Formula  Case  Method  Computed maximum bandgap in the neighbourhood of the Fermi energy [eV]  Computed electronic gap between occupied and empty levels [eV]
GaBNP  2D sheet  HSE  2.234  2.234